Calculated properties

substitutional nitrogen (N_O) near the interface in an amorphous HfO2-on-InGaZn4O7 stack, both layers amorphous, 0.2 Å into the amorphous InGaZn4O7 from interface 2, at a site bonded to 2 Hf + 1 Zn by hybrid DFT (HSE06) (remark: one site in one model; shallow levels aren't counted; includes a wider rearrangement of the stack; a more oxidized form may be more stable) → equilibrium trap charge state with EF at Ev of a-InGaZn4O7 5 e, defect charge state with the Fermi level at the conduction band edge of amorphous InGaZn4O7 1 e